Computed values

Sr2CuZnO4 (P4/mmm), +1% biaxial strain in the (001) plane by DFT-PBEsol → DOS near EF (about ±0.2 eV) 0.089 states/eV per atom, strain energy 2.048 meV per atom, average in-plane normal stress (+ tensile, − compressive) 2.064 GPa